Calculated properties

ensemble Monte Carlo (on r²SCAN's valleys corrected by HSE06) predicts that CdAlSbTe [R3m] (bands: hse06, direction: fastest, kelvin: 300, field: 100, length: 50) has a μe along the field (Monte Carlo) of 1400 cm²/Vs.